First-principles data

According to DFT-PBEsol, Ta3Mo5 in P4mm has a B0 of 255 GPa.